Computed values

the reaction CH3NC* → CH3N* + C* on Sc/Si-terminated ScSi(010) (axes c < a < b) | rev-vdW-DF2 (remark: this method missed its lab check) | activation energy from the adsorbed reactant: 1.23 eV
CHOH* splitting into CH* and OH* on the (110) facet of D0₂₃-ZrAl3, Al-terminated | r2SCAN+rVV10//rev-vdW-DF2 (remark: the same calculation in rev-vdW-DF2 missed its lab check) | activation energy from the adsorbed reactant: 0.12 eV